Simulation summary

1. Cs$_4$NaNp$_3$Se$_8$ (space group R-3m): r2SCAN+rVV10 mean atomic volume 33 A^3/atom
2. cubic MnZrF$_6$: r2SCAN+U mean atomic volume 18 A^3/atom
3. Cs$_5$Np$_2$F$_{12}$ (space group P-1): r2SCAN+U mean atomic volume 22 A^3/atom
4. Eu$_3$O$_4$Br (space group Cmcm): r²SCAN mean atomic volume 18 A^3/atom